1. trigonal TaMo2Se2Te4 in P3m1, #156, neutral Te vacancy (site 4 of 4), 36-atom simulation cell: r2SCAN+rVV10 (remark: doubtful: the cells may differ in a second way, such as a distortion that only some of them made, so their differences needn't come from the stated change) N(E) within ~0.4 eV of EF 0.398 states/eV per atom